Simulation summary

| crystal | space group | case | theory | remark | result |
|---|---|---|---|---|---|
| H interstitial in amorphous In-Ga-Zn-O (In:Ga:Zn = 3:1:2) | - | 168-atom model no. 5 | DD-PBE0 + transition-state theory with r2SCAN prefactors | a learned potential made the glass; the activation energy is too high, to judge by measurements; the highest saddle's energy is only estimated | diffusion activation energy of the defect (charge state +1, 100–400 °C) 1.15 eV; log10 of the frequency factor D0 for diffusion in cm²/s, charge +1, 100–400 °C -1.4 |
| substitutional Y on the Ta site in amorphous Ta₄N₅ | - | average over sites | r2SCAN | not checked against measurements; a learned potential made the glass; only 2 sites gave a value; sites were chosen for an easy hop of the host's atom | solute–vacancy binding energy for an adjacent Ta vacancy (positive = attraction) 0.22 eV; Em (hop into adjacent Ta vacancy) 1.13 eV; vacancy-hop activation energy relative to Ta self-diffusion (migration barrier difference minus binding energy) -0.45 eV |
| amorphous 1:2:1 indium-gallium-zinc oxide | - | Ga atom (bonded to 4 O; to 5 O without the defect; 2.36 Å from the defect) at an O vacancy (charge +2; the missing O was bonded to 1 In, 2 Ga and 1 Zn; nearest metals Ga at 2.4 Å, Zn at 2.5 Å, In at 2.5 Å, Ga at 2.8 Å and Ga at 3.6 Å) | r2SCAN | not checked against measurements; a learned potential made the glass; without the cell's charged background, about 0.2 eV higher per unit of positive charge; with the core hole its sign may differ | initial-state gallium 1s core-electron binding energy minus its mean value in the film without defects 0.16 eV; Ga 1s BE shift (initial state only, same atom, defective minus pristine) 0.35 eV |
| amorphous InGaZnO4 | - | O atom (bonded to 2 In and 1 Ga at 1.82 to 2.19 Å), defect-free, quenched sample 8 | r2SCAN | such values missed their lab check; a learned potential made the glass | ¹⁷O quadrupole coupling C_Q (eQV_zz/h) 4.86 MHz; asymmetry parameter η of the electric field gradient tensor 0.34 |
| β-silicon nitride | - | Si_N–Hᵢ pair, ground-state structure at each charge state q | HSE06 | the pair may not be bound; not checked against measurements | ΔE_form at ε_vol = -1.5% (hydrostatic), q = +2, EF at VBM 436 meV; ΔE_form at ε_vol = +1.5% (hydrostatic), q = +2, EF at VBM -434 meV; formation enthalpy change of the defect in charge state +2 with -2% equibiaxial strain in the (001) plane, Fermi energy at the valence-band edge 1440 meV; formation enthalpy change of the defect in charge state +2 with +2% equibiaxial strain in the (001) plane, Fermi energy at the valence-band edge -1528 meV; strain-induced shift in formation energy for the lowest-energy defect orientation, uniaxial stress along [100], -1% strain, q = +2, EF = E_VBM 213 meV; strain-induced shift in formation energy for the lowest-energy defect orientation, uniaxial stress along [100], +1% strain, q = +2, EF = E_VBM -217 meV |
| wurtzite Al₀.₇₅Sc₀.₂₅N containing 16.7 at.% yttrium relative to total cations | - | Al₂₈Sc₁₂Y₈N₄₈ SQS (one configuration), (0001) film strained biaxially by 0%, homogeneous +P to -P or reverse switching through the layered hexagonal structure | LDA | - | Psp (half the switching charge along c) 97.6 μC/cm² |
| SiF₂/Mo(321) adsorption system | - | - | detailed balance with unit sticking on optB88-vdW//rev-vdW-DF2 | the same calculation in rev-vdW-DF2 missed its lab check on binding energies | log10(k_des/s⁻¹) at 200 °C -12.8; log10(k_des/s⁻¹) at 300 °C -7.7; log10(k_des/s⁻¹) at 400 °C -4.1 |
| hydroxylated (111) surface of MgO with 13.1 bridging OH nm⁻² | - | reaction O-Mg(C5H5)* + H2O → O-Mg(OH)* + CpH (co-reactant's ligand exchange; following O-H* + MgCp2 → O-Mg(C5H5)* + CpH; the grafted Mg is bonded to one O and two OH of the surface), surface cell area 0.91 nm² | r2SCAN+rVV10 | this method missed its lab check on barriers; a lower path may exist | activation energy with respect to the adsorbed reactant 1.03 eV; saddle-point energy relative to the separated reactants 0.24 eV; Eb,rev referenced to the adsorbed products 0.25 eV; maximum uphill energy along the full pathway through desorption, from any state to any later one 1.15 eV |
| Si(100) (2×1) reconstructed surface with every dimer atom capped by one Cl | - | reaction Cl* + SiH4 → H* + SiH3Cl, 1.18 nm² surface unit cell | rev-vdW-DF2//r2SCAN+rVV10 | not checked against measurements | ΔEr for non-interacting reactants going to non-interacting products 0.01 eV |
| baddeleyite (zirconia) | - | F_O, charge 0, spin 1/2, on the O site with 3 Zr at a mean 2.09 Å, about C1 symmetry, nucleus: Zr with 7 O at 2.06 to 2.29 Å, 5.73 Å from the atom with the most spin | PBEsol on HSE06 geometries | not checked against measurements | quadrupolar coupling constant of ⁹¹Zr -23.8 MHz |
| gaseous Ru(CO)3(NMe3)⁺ | - | doublet, cation of: tricarbonyl(trimethylamine)ruthenium | ωB97X-D3(BJ) | - | Hirshfeld atomic charge of Ru 0.35 e; minimum Hirshfeld charge on a single CO ligand 0.06 e; maximum Hirshfeld partial charge among the CO ligands 0.11 e; Hirshfeld charge on the trimethylamine ligand 0.36 e; Hirshfeld ρs(Ru) 0.97; lowest spin population on any one carbonyl ligand from Hirshfeld analysis 0.00 |
| α-quartz SiO2 | P3221 | P on O's site | r2SCAN | - | unpaired-spin count for q = +3 0.0; unpaired-spin count for q = +2 1; unpaired-spin count for q = +1 0.0; unpaired-spin count for q = 0 1; unpaired-spin count for q = -1 0.0 |